DFT results

[r2SCAN+D3(BJ)-ATM] Nb₂TaZrN₄ (No. 156), (112̄0) face, 6.0 Å film (remark: doubtful: it includes the strain energy of another functional's geometry): surface energy γ = 2.9 J/m²
[LDA] orthorhombic FeB₄, (010) face, 7.9 Å film (remark: doubtful: it includes the strain energy of another functional's geometry): surface energy γ = 4.2 J/m²
[WC] BaCsI₃ (No. 62), (100) face, 9.1 Å film: surface energy γ = 0.2 J/m²
[MACE-MPA-0 (machine-learned potential)] WCo (P-6m2), (11-20) surface, 8.1 Å film: surface energy γ = 2.6 J/m²
[PBEsol] Li₂GeO₃ (No. 36), (100) face, 14.5 Å film (remark: doubtful: it includes the strain energy of another functional's geometry): surface energy γ = 0.6 J/m²
[PBEsol] rhombohedral MoB₂, (112̄0) face, 4.5 Å film (remark: doubtful: it includes the strain energy of another functional's geometry): surface energy γ = 3.5 J/m²
[r²SCAN] Li2AuNiO4 (I-4m2), (100) surface, 4.3 Å film (remark: doubtful: it includes the strain energy of another functional's geometry): surface energy γ = 0.6 J/m²
[PBE] SnS₂ (No. 227), (001) face, 5.3 Å film: surface energy γ = 0.3 J/m²